Computed values

crystal & space group & system & method & remark & result \\
\hline
fluorinated hexagonal (wurtzite) ZnO(10-10) with a surface F density of 11.9 nm⁻² & - & O atom (in C5HF6O2; bonded to C, and to 2 Zn of the surface) of reacted hexafluoroacetylacetone (enol) (split into C5HF6O2 (on Zn) and H (on O)), coverage 0.75 × 10¹⁴ cm⁻² & r2SCAN ΔSCF on r2SCAN+rVV10 geometries & not checked against measurements; the surface is metastable, as it has a lower form; other products may be lower & shift in O 1s binding energy from O bonded to C in gaseous Hhfac -0.28 eV; initial-state part of the O 1s shift (relative to O bonded to C in gaseous Hhfac) 1.10 eV; final-state relaxation contribution to the O 1s core-level shift, referenced to O bonded to C in the free Hhfac molecule -1.38 eV \\
bilayer of GaSe-type Ga2SSe (S-Ga-Ga-Se from the bottom) on GaSe in AbbA BaaB stacking & - & stacking listed bottom to top, anions in uppercase, layers strained to a common in-plane lattice constant & rev-vdW-DF2 & not checked against measurements & valence-band maximum (VBM) vs. vacuum above the slab -5.608 eV; vacuum-aligned CBM (top-side vacuum reference) -4.199 eV \\
aluminum antimonide & F-43m & under (111)[11-2] shear, all other stress components relaxed & r2SCAN meta-GGA & - & energy increase ΔE relative to the unsheared crystal at 42% shear strain 260.8 meV per atom; energy increase ΔE relative to the unsheared crystal at 45.5% shear strain 289.8 meV per atom \\
amorphous In-Zn-O with In:Zn = 1:3 & - & metal atom (of those within 4 Å) whose 1s level changes most at interstitial H (charge +1) & HSE06 ΔSCF on r2SCAN geometries & not checked against measurements; a learned potential made the glass; some sites include a lasting rearrangement of the glass & In 3d binding energy shift scatter (1σ, 6 sites where the selected atom is In) 0.26 eV; Zn 2p binding energy shift scatter (1σ, 25 sites where the selected atom is Zn) 0.32 eV \\
H2O(ad) on an Ir(111) slab preloaded with 1.9 C5H4Et groups per nm² & - & cell cross-section 1.61 nm^2 & RPBE//rev-vdW-DF2 & the same calculation in rev-vdW-DF2 missed its lab check on clean surfaces & adsorption energy (negative values indicate binding) 0.01 eV \\
H transfer from adsorbed CpH to the Al-terminated NiAl(100) surface to leave adsorbed Cp & - & - & r2SCAN+rVV10//rev-vdW-DF2 & the same calculation in rev-vdW-DF2 missed its lab check & activation energy from the adsorbed reactant 1.15 eV; ETS relative to the gas-phase reactant -1.66 eV \\
Y2O3 (bixbyite), (111) surface, no adsorbates & - & reaction Y* + 3 CH3SH(g) → Y vacancy holding 3 H + Y(SCH3)3(g) at a top Y atom (originally bonded to 5 O), 1.94 nm^2 surface supercell & r2SCAN+rVV10 & this method missed its lab check on which materials etch & net reaction energy per atom removed 2.42 eV \\
tetragonal W2N of β-Mo2N type, bare (001) surface & - & ordered monolayer of the carboxylic acid C9H18O2 (R-COOH → RCOO* + ½ H2, R = octyl), 5.46 molecules/nm², 1 per cell & BEEF-vdW on rev-vdW-DF2 geometries & not checked against measurements; the uncoated surface has a lower, rebuilt form & monolayer formation energy per molecule from the uncoated substrate and the vapor (negative values favorable) -2.92 eV \\
amorphous Ga-Zn-O with Ga:Zn = 5:1 & - & O atom (bonded to 3 Ga and 1 Zn; 2.73 Å from the defect) at interstitial H (charge -1; as H on metal; nearest metals Ga at 1.6 Å, Zn at 2.0 Å, Ga at 3.1 Å, Zn at 3.1 Å and Zn at 3.2 Å) & HSE06 on r2SCAN geometries & such values missed their lab check; a learned potential made the glass; usually not the lowest form at this charge; includes a lasting rearrangement of the glass & ¹⁷O QCC (C_Q) 2.00 MHz \\
monoclinic hafnium oxide & - & interstitial Cu atom next to Hf-site Lu (Cu_i–Lu_Hf), charge -1, spin 1/2, about C1 symmetry, nucleus: O with 4 Hf at 2.08 to 2.30 Å and 1 Cu at 2.22 Å, 2.22 Å from the atom with the most spin & PBEsol on HSE06 geometries & this charge is never the stable one & ¹⁷O Fermi contact term -46.2 MHz; electron–nuclear dipolar coupling constant T for ¹⁷O (A∥ = A_iso + 2T) -10.2 MHz; ¹⁷O quadrupole coupling constant 1.25 MHz; atomic spin population (Voronoi partitioning) 0.076 electrons \\
the reaction WOF4(g) + 3 HCOOH(g) → W(s) + 3 CO2(g) + H2O(g) + 4 HF(g) & - & - & RPBE//rev-vdW-DF2 & this method missed its lab check, putting depositions too far uphill & reaction energy (electronic) 1.73 eV; reaction Gibbs energy at 200 °C with all gaseous species at partial pressures of 1 bar -0.83 eV; reaction Gibbs energy at 300 °C with all gaseous species at partial pressures of 1 bar -1.34 eV; reaction Gibbs energy at 400 °C with all gaseous species at partial pressures of 1 bar -1.84 eV \\
fcc Cu Σ3(111)[1-10] symmetrical tilt grain boundary with Na solute & - & area per solute atom of 0.66 nm² & r2SCAN meta-GGA & this method missed its lab check & E_seg at the most favorable segregation site, relative to a substitutional site in bulk Cu (negative if bound) 0.00 eV \\
gaseous MoF5(SH) & - & name: pentafluoro(sulfanyl)molybdenum & binary-encounter-Bethe (BEB) theory on G0W0 levels//ωB97X-D3(BJ) & not checked against measurements & peak value of the total electron ionisation cross-section Q_ion 13.5 Å²; electron energy at the peak of the ionisation cross section 102 eV \\
amorphous ZrO2 sandwiched between TiN(001) electrodes with 5.2 additional O atoms/nm² & - & Zr atom (bonded to 6 O at 2.08 to 2.25 Å and 1 N at 2.72 Å; 1.9 Å from the defect's centre; 2.7 Å into the amorphous ZrO2 from the electrode's outer plane) at an O vacancy (2.0 Å into the amorphous ZrO2 from the electrode's outer plane) in a stack & r2SCAN meta-GGA & one small model of the interface; includes a wider rearrangement of the stack; atoms move off their sites; the defect has rebonded away from its first site & Bader atomic charge QB(Zr) in the electronic ground state 2.65 e; electron accumulation on the atom upon its core ionization, counted over bands within approx. 1 eV of the Fermi level 0.50 \\
single zirconium adatom at an A-type step, with its square microfacet, on Co(0001) & - & - & transition-state theory on RPBE & the same calculation in r2SCAN+rVV10 missed its lab check on barriers; the prefactor is assumed, and may be tenfold off & interlayer mass-transport rate per path, exchange mechanism, downward, at 25 °C 1.5e+07 s⁻¹; interlayer mass-transport rate per path, exchange mechanism, downward, at 100 °C 1.6e+08 s⁻¹; interlayer mass-transport rate per path, exchange mechanism, downward, at 250 °C 2.4e+09 s⁻¹; interlayer mass-transport rate per path, exchange mechanism, downward, at 400 °C 1.1e+10 s⁻¹ \\
2H-aluminum nitride & - & Al-site Si next to Al-site Hf (Si_Al–Hf_Al), charge -1, spin 1/2, about Cs symmetry, nucleus: N with 1 Si at 1.87 Å and 3 Al at 1.90 to 1.92 Å, 3.95 Å from the atom with the most spin, mean of 2 alike & HSE06 hybrid DFT & - & isotropic ¹⁴N hfcc 12.1 MHz; nitrogen-14 anisotropic hyperfine parameter (A∥ − a)/2 1.10 MHz; ¹⁴N nuclear quadrupole coupling constant 1.02 MHz; EFG asymmetry parameter η 0.30; atomic spin population (Voronoi partitioning) 0.024 electrons; Ns↑ − Ns↓ in the atom's PAW sphere 0.004 electrons \\
a 2-atom In cluster on Ag(111) & - & lowest flat-lying form & r2SCAN+rVV10 & - & shortest In-In distance in the cluster 3.04 Å; closest contact with a surface Ag atom 2.81 Å; Σq_Bader over the cluster atoms 0.56 e; Hirshfeld-partitioned net spin moment on the supported cluster 0.0 μB; energy to detach the cluster from the support with its shape held frozen (positive if bound) 3.64 eV \\
gaseous ZrCpBr & - & name: bromo(cyclopentadienyl)zirconium & binary-encounter-Bethe (BEB) theory on G0W0 levels//ωB97X-D3(BJ) & not checked against measurements & electron-impact ionization rate constant (Maxwellian EEDF, Te = 2 eV) 2e-15 m³/s; electron-impact ionization rate constant (Maxwellian EEDF, Te = 3 eV) 1e-14 m³/s; electron-impact ionization rate constant (Maxwellian EEDF, Te = 5 eV) 4.8e-14 m³/s; electron-impact ionization rate constant (Maxwellian EEDF, Te = 10 eV) 1.9e-13 m³/s \\
wurtzite gallium nitride & - & vacant Ga site next to Ga-site Sc (Va_Ga–Sc_Ga), charge -2, spin 1/2, about C1 symmetry, nucleus: Ga with 4 N at 1.95 Å, 3.49 Å from the atom with the most spin & PBEsol on HSE06 geometries & the isotropic part lacks core polarization & gallium-69 contact hyperfine constant -9.05 MHz; dipolar hyperfine coupling T(⁶⁹Ga) (A∥ = A_iso + 2T) 0.41 MHz \\
c-indium oxide & - & native O interstitial next to In-site Si (O_i–Si_In), charge +2, C1 symmetry, local vibrational mode: the highest of 5, mainly a stretch of O-O & HSE06 at r2SCAN's lattice & its lab check passed, but had no case like this & ω_harm 1214 cm-1 \\
monoclinic zirconia & P2_1/c & Zr-site Sc next to Zr-site Ge (Sc_Zr–Ge_Zr), charge 0, spin 1/2, about C1 symmetry, nucleus: Zr with 7 O at 2.04 to 2.32 Å, 3.68 Å from the atom with the most spin & DD-PBE0 on HSE06 geometries & a lower, rearranged state exists; the isotropic part is numerically unsure by about 3 MHz; the isotropic part lacks core polarization & isotropic ⁹¹Zr HFCC 2.44 MHz \\
a-Ga2O3 & - & Ga atom (bonded to 5 O; 3.91 Å from the defect) (the higher in shift of 2 such) at an O vacancy holding one H (charge +1; as H on metal; the missing O was bonded to 3 Ga; nearest metals Ga at 1.7 Å, Ga at 1.9 Å, Ga at 2.8 Å, Ga at 2.9 Å and Ga at 3.2 Å) & r2SCAN meta-GGA & not checked against measurements; a learned potential made the glass; without the cell's charged background, about 0.2 eV higher per unit of positive charge; with the core hole its sign may differ & Ga 1s binding energy shift without final-state effects, relative to the Ga average in the defect-free film 0.14 eV; initial-state Ga 1s core-level binding energy shift relative to the same atom in the defect-free structure 0.06 eV \\
antiparallel bilayer of CdI2-type PbBr2 in AbC CbA stacking & - & stacking sequence read from the bottom up, capital letters denote anions & rev-vdW-DF2 & not checked against measurements; sensitive to the choice of valence shells & relative stacking energy (AbC AcB set to zero) 78.57 meV per unit cell; spacing of the atomic planes bounding the van der Waals gap 3.793 Å \\
clean p(2×2)-reconstructed Ge(100) surface with asymmetric (buckled) dimers after uptake of 6.3 I atoms/nm² & - & removal of one surface atom as GeI(g), 1.28 nm^2 surface supercell & rev-vdW-DF2//r2SCAN+rVV10 & not checked against measurements; an upper bound & removal energy of the most easily removed site found, with surface species providing any ligands 3.33 eV \\
rhombohedral lanthanum aluminate & R-3c & interstitial Ni atom (Ni_i) & DD-RSH-CAM & a lower state may be missing; this method missed its lab check on levels & ZPL energy for electron capture by the +2 charge state 3.36 eV; dFC (electron capture, initial charge state +2) 1.54 eV; ⟨ħω⟩ (e⁻ capture, initial q = +2) 81 meV; lower limit of the Huang-Rhys parameter for electron capture at q = +2 18.9; classical electron capture barrier for charge state +2 0.54 eV; luminescence band maximum for radiative capture of an electron by the defect with charge +2 1.83 eV \\
beta-silicon nitride & - & Si-site vanadium, defect charge +1, conc. 1E20 cm-3, w/o free-carrier scattering, directional avg. & HSE06 (partly with r2SCAN force constants) + T-matrix and Boltzmann transport & the same calculation in r2SCAN missed its lab check on dopants that give free carriers; the defect's scattering is probably a little low; this method makes the pure crystal's conductivity far too high & LTC at 300 K with the defect modelled solely by changes in interatomic force constants 156 W/mK \\
amorphous In-Zn-O with In:Zn = 1:2 & - & H atom (neighbours Zn at 1.60 Å (which has 3 O), Zn at 1.71 Å (3 O); nearest O at 2.63 and 2.75 Å) at an O vacancy holding one H (charge -1; as H on metal; the missing O was bonded to 1 In and 3 Zn; nearest metals Zn at 1.9 Å, Zn at 2.1 Å, In at 2.3 Å, Zn at 2.4 Å and Zn at 2.8 Å) & LAK on r2SCAN geometries & such values missed their lab check, which had only other elements; a learned potential made the glass; it may ionize in a larger cell; metals trap two of the electrons, and in HSE06 such forms are almost never as stable as charge +1 & C_Q(²H) 0.064 MHz; EFG asymmetry parameter η 0.42 \\
ruthenium & P6_3/mmc & C_i-H_i defect pair, supercell: 96 sites, separation: 2.39 Å, shared host neighbors: 3, Ru neighbors: 6 for C, 6 for H & r2SCAN meta-GGA & - & excess relaxation volume of the pair over the two separated defects combined 0.0 Å³; largest displacement among the host lattice atoms 0.12 Å; partial charge on carbon from Bader analysis -0.83 e; shortest C-Ru interatomic distance 1.99 Å; partial charge on hydrogen from Bader analysis -0.20 e; shortest H-Ru interatomic distance 1.84 Å \\
3C-silicon carbide & F-43m & C-site Co (Co_C), charge state +2, 1 unpaired electron, off-center Co, resembling a vacancy-interstitial pair & r2SCAN meta-GGA & rough, as a distortion around the defect is nearly unstable & Co–C stretching force constant for the 2 nearest C atoms among the neighbors of Co and of its initial site 4.7 eV/Å²; Co–Si stretching force constant for the nearest Si among the neighbors of Co and of its initial site 10.4 eV/Å²; longitudinal force constant between Co and each of the 2nd to 3rd nearest Si atoms neighboring it or its starting site 11.9 eV/Å²; Co–C stretching force constant for the 3rd nearest C among the neighbors of Co and of its initial site 4.9 eV/Å²; longitudinal spring constant between cobalt and its 4th nearest silicon atom among the neighbors of its relaxed and initial positions -2.1 eV/Å² \\
a-In–Ga–Zn–O with cation ratio In:Ga:Zn = 4:1:1 & - & O atom (bonded to 3 In and 1 Zn at 2.10 to 2.23 Å), undefected host, quenched structure no. 5 & LAK on r2SCAN geometries & such values missed their lab check; a learned potential made the glass & ¹⁷O QCC (C_Q) -2.65 MHz \\
amorphous In-Zn-O with In:Zn = 5:1 & - & Zn atom (bonded to 4 O; 3.82 Å from the defect) at interstitial H (charge -1; as H on metal; nearest metals Zn at 1.7 Å, In at 1.9 Å, In at 2.3 Å, In at 3.1 Å and In at 3.4 Å) & LAK on r2SCAN geometries & such values missed their lab check; a learned potential made the glass; usually not the lowest form at this charge & QCC C_Q for Zn-67 21.2 MHz \\
a-In–Ga–Zn–O with cation ratio In:Ga:Zn = 2:3:1 & - & In atom (with a share of the trapped electrons; neighbours O at 2.12, 2.19, 2.32 and 2.59 Å; nearest metal Ga at 2.76 Å; 2.91 Å from the defect) at interstitial H (charge -1; as a hydroxyl; nearest metals In at 2.6 Å, In at 2.7 Å, In at 2.7 Å, In at 2.8 Å and In at 2.9 Å) & HSE06 ΔSCF on r2SCAN geometries & not checked against measurements; a learned potential made the glass; it may ionize in a larger cell; metals trap two of the electrons, and in HSE06 such forms are almost never as stable as charge +1; includes a lasting rearrangement of the glass; without the cell's charged background, about 0.2 eV higher per unit of positive charge & In 3d BE shift vs. mean In BE of the defect-free film -0.70 eV \\